Task: estimate the r²SCAN+rVV10 with HSE06 band edges result for SnSe2 on WSeTe (remark: unreliable, as it has next to no gap; this method failed a lab check: barrier for holes).
Answer: Ev(bottom layer) - Ev(top layer) 1.48 eV

Q: What does r²SCAN+rVV10 with HSE06 band edges give for PtSe2/SnSe bilayer (remark: this method failed a lab check: barrier for holes)?
A: The Ev(bottom layer) - Ev(top layer) is 0.879 eV.

Task: estimate the r²SCAN+rVV10 with HSE06 band edges result for BiOCl/ZrS3 bilayer (remark: this method failed a lab check: barrier for holes).
Answer: Ev(bottom layer) - Ev(top layer) 1.56 eV

Task: estimate the r²SCAN+rVV10 with HSE06 band edges result for BN/BiITe bilayer (remark: this method failed a lab check: barrier for holes).
Answer: Ev(bottom layer) - Ev(top layer) 0.952 eV